First-principles data

the third transition state in the aqueous cleavage of the Si-N bond of Si(NH2)2F-NHSiH3 (a cluster model of silicon nitride) by water (helped by ethylenediamine), 3 further explicit waters, etchant at 1 mol/L, associative path; at this point: H transfer by B3LYP-D4/C-PCM -> Si-N distance (bond to the leaving group) 1.917 Å, magnitude of the imaginary frequency 1108 cm-1
anatase polymorph of TiO2 with substitution of 1 Ti by Zn and 2 O by F in every 8 formula units, lowest arrangement found, stress-free, space group P-42m, the ideal anatase cell's axes a ≤ b by r2SCAN+rVV10 (remark: not checked against measurements) -> lattice constant a 3.802 Å, lattice constant b 3.802 Å, lattice constant c 9.542 Å, volume per formula unit 34.49 Å³